DFT results

[ωB97M(2)//PBE0-D3(BJ)] gas-phase reaction ZnCl(Me-amd) → ZnCl + Me-amd, Me-amd: N,N'-dimethylacetamidinato (remark: not checked against measurements): ΔH_diss(298 K) of the bond = 370.4 kJ mol⁻¹